First-principles data

r²SCAN+rVV10 run on clean GaAs(111)A-2×2, reaction Ga(CH3)3(g) → Ga(CH3)2* + CH3* (dissociative adsorption; Ga(CH3)2 goes to the As atom and CH3 to the Ga atom) at two bonded surface atoms (bare Ga and bare As), 1.66 nm² cell finished: zero-point correction to Ea from the adsorbed state = 0.03 eV, ΔZPE of the transition state relative to the separated reactants = 0.07 eV, zero-point energy correction to the adsorption energy before reaction = 0.04 eV, zero-point energy correction to the reaction energy from the separated reactants to the product = 0.06 eV
r²SCAN+rVV10 run on HfF4 in the amorphous phase, ligand transfer F* + HBr → Br* + HF, which hands Br to a top Hf atom (originally bonded to 6 F), simulation cell with a 1.39 nm² cross-section parallel to the surface (remark: one site of one small amorphous model) finished: zero-point vibrational energy correction to the barrier from the adsorbed state = -0.04 eV, zero-point correction to the apparent activation barrier, measured from the separated reactants = 0.01 eV, zero-point correction to the adsorption energy before reaction = 0.06 eV, reaction ZPE change, ΔZPE_rxn (separated products minus separated reactants) = 0.06 eV
r²SCAN+rVV10 run on (101) face of α-cristobalite (SiO2) bearing 4.9 single silanols (≡Si–OH) per square nanometre, reaction O-H* + Sn(OMe)4 → O-Sn(OMe)3* + MeOH (first ligand exchange), calculated in a cell of 1.63 square nanometers finished: ΔE_ZPE for the forward barrier from the adsorbed state = -0.09 eV, zero-point energy of the transition state relative to that of the isolated reactants = -0.05 eV, zero-point energy correction to the adsorption energy before reaction = 0.03 eV, ΔZPVE from isolated reactants to isolated products = -0.01 eV
r²SCAN+rVV10 run on fluorinated anatase TiO2 (101) surface, F coverage 5.2 nm⁻² terminal and 5.2 nm⁻² bridging, etch step *TiF + HCl(g) → *TiF-Cl + H (on 1 O), where Cl is shared with Ti (HCl splitting its H-Cl bond), at a site with one Ti that starts bonded to O at 1.86, O at 1.93, O at 1.93, O at 1.96, O at 2.00 and F at 1.98 Å, 1.16 nm² cell finished: ZPE(TS) − ZPE(adsorbed reactant) = -0.02 eV, ZPE(TS) − ZPE(separated reactants) = 0.02 eV, ZPE correction to the reactant adsorption energy = 0.03 eV, ZPE correction to the reaction energy (separated reactants → product) = 0.18 eV